Computed values

[r2SCAN] a-Ga-Zn-O (cation ratio Ga:Zn = 1:1), Zn atom (bonded to 4 O; 3.20 Å from the defect) at interstitial H (charge -1; as H on metal; nearest metals Zn at 1.6 Å, Zn at 1.8 Å, Ga at 2.9 Å, Zn at 3.2 Å and Zn at 3.3 Å) (remark: not checked against measurements; a learned potential made the glass; usually not the lowest form at this charge; without the cell's charged background, about 0.2 eV higher per unit of positive charge; with the core hole its sign may differ): initial-state chemical shift of the Zn 1s binding energy from its mean in the defect-free film = -0.07 eV, Zn 1s BE shift (initial state only, same atom, defective minus pristine) = 0.03 eV
[r2SCAN] a-In-Zn-O (cation ratio In:Zn = 1:5), Zn atom (bonded to 4 O; 3.41 Å from the defect) at an O vacancy (charge +2; the missing O was bonded to 1 In and 3 Zn; nearest metals Zn at 2.4 Å, Zn at 2.5 Å, Zn at 2.7 Å, Zn at 3.1 Å and In at 3.1 Å) (remark: not checked against measurements; a learned potential made the glass; includes a lasting rearrangement of the glass; without the cell's charged background, about 0.2 eV higher per unit of positive charge; with the core hole its sign may differ): initial-state chemical shift of the Zn 1s binding energy from its mean in the defect-free film = 0.10 eV, Zn 1s BE shift (initial state only, same atom, defective minus pristine) = -0.03 eV
[r2SCAN] a-Ga-Zn-O (cation ratio Ga:Zn = 1:2), Zn atom (bonded to 4 O; 3.56 Å from the defect) at an O vacancy holding two H (charge +2; as one H on metal and a hydroxyl; the missing O was bonded to 2 Ga and 1 Zn; nearest metals Ga at 1.9 Å, Ga at 1.9 Å, Ga at 2.9 Å, Zn at 3.0 Å and Zn at 3.3 Å) (remark: not checked against measurements; a learned potential made the glass; without the cell's charged background, about 0.2 eV higher per unit of positive charge; with the core hole its sign may differ): initial-state chemical shift of the Zn 1s binding energy from its mean in the defect-free film = 0.18 eV, Zn 1s BE shift (initial state only, same atom, defective minus pristine) = 0.17 eV
[r2SCAN] a-In-Zn-O (cation ratio In:Zn = 1:2), Zn atom (bonded to 4 O; 3.91 Å from the defect) at an O vacancy (charge 0; the missing O was bonded to 4 Zn; nearest metals Zn at 1.4 Å, Zn at 1.6 Å, Zn at 1.7 Å, Zn at 2.3 Å and Zn at 3.1 Å) (remark: not checked against measurements; a learned potential made the glass; with the core hole its sign may differ): initial-state chemical shift of the Zn 1s binding energy from its mean in the defect-free film = -0.01 eV, Zn 1s BE shift (initial state only, same atom, defective minus pristine) = 0.04 eV
[r2SCAN] a-Ga-Zn-O (cation ratio Ga:Zn = 1:5), Zn atom (bonded to 4 O; to 5 O without the defect; 2.44 Å from the defect) at an O vacancy (charge +2; the missing O was bonded to 1 Ga and 3 Zn; nearest metals Zn at 2.0 Å, Zn at 2.4 Å, Zn at 2.6 Å, Ga at 2.6 Å and Zn at 3.0 Å) (remark: not checked against measurements; a learned potential made the glass; without the cell's charged background, about 0.2 eV higher per unit of positive charge; with the core hole its sign may differ): initial-state chemical shift of the Zn 1s binding energy from its mean in the defect-free film = 0.02 eV, Zn 1s BE shift (initial state only, same atom, defective minus pristine) = 0.21 eV
[r2SCAN] amorphous In-Ga-Zn-O (In:Ga:Zn = 2:1:3), Zn atom (with a share of the trapped electrons; neighbours O at 2.00, 2.06 and 2.16 Å; nearest metal Ga at 2.45 Å; 2.4 Å from the defect) at an O vacancy holding one H (charge -1; as H on metal; the missing O was bonded to 2 In and 2 Zn; nearest metals In at 2.2 Å, In at 2.3 Å, Zn at 2.4 Å, Ga at 2.9 Å and Zn at 3.0 Å) (remark: not checked against measurements; a learned potential made the glass; it may ionize in a larger cell; metals trap two of the electrons, and in HSE06 such forms are almost never as stable as charge +1; without the cell's charged background, about 0.2 eV higher per unit of positive charge; with the core hole its sign may differ): initial-state chemical shift of the Zn 1s binding energy from its mean in the defect-free film = 0.76 eV, Zn 1s BE shift (initial state only, same atom, defective minus pristine) = 0.44 eV
[r2SCAN] amorphous In-Ga-Zn-O (In:Ga:Zn = 1:3:6), Zn atom (neighbours O at 1.99, 2.00 and 2.03 Å; H at 1.61 Å; nearest metal Zn at 2.89 Å; 1.61 Å from the defect) at an O vacancy holding one H (charge -1; as H on metal; the missing O was bonded to 2 Ga and 2 Zn; nearest metals Zn at 1.8 Å, Zn at 2.2 Å, Ga at 2.7 Å, Ga at 3.1 Å and Ga at 3.4 Å) (remark: not checked against measurements; a learned potential made the glass; it may ionize in a larger cell; metals trap two of the electrons, and in HSE06 such forms are almost never as stable as charge +1; without the cell's charged background, about 0.2 eV higher per unit of positive charge; with the core hole its sign may differ): initial-state chemical shift of the Zn 1s binding energy from its mean in the defect-free film = 0.58 eV, Zn 1s BE shift (initial state only, same atom, defective minus pristine) = 0.33 eV
[r2SCAN] a-In-Zn-O (cation ratio In:Zn = 1:3), Zn atom (bonded to 5 O; 3.32 Å from the defect) at an O vacancy holding one H (charge -1; as H on metal; the missing O was bonded to 1 In and 3 Zn; nearest metals In at 1.7 Å, Zn at 1.9 Å, Zn at 2.0 Å, Zn at 2.2 Å and Zn at 3.1 Å) (remark: not checked against measurements; a learned potential made the glass; it may ionize in a larger cell; metals trap two of the electrons, and in HSE06 such forms are almost never as stable as charge +1; without the cell's charged background, about 0.2 eV higher per unit of positive charge; with the core hole its sign may differ): initial-state chemical shift of the Zn 1s binding energy from its mean in the defect-free film = -0.07 eV, Zn 1s BE shift (initial state only, same atom, defective minus pristine) = 0.01 eV
[r2SCAN] amorphous In-Ga-Zn oxide (In:Ga:Zn = 1:4:1), Zn atom (bonded to 4 O; to 5 O without the defect; 2.20 Å from the defect) at an O vacancy (charge 0; the missing O was bonded to 1 In, 1 Ga and 1 Zn; nearest metals Ga at 1.5 Å, In at 1.6 Å, Zn at 2.2 Å, Ga at 3.3 Å and Ga at 3.6 Å) (remark: not checked against measurements; a learned potential made the glass; with the core hole its sign may differ): initial-state chemical shift of the Zn 1s binding energy from its mean in the defect-free film = 0.49 eV, Zn 1s BE shift (initial state only, same atom, defective minus pristine) = 0.60 eV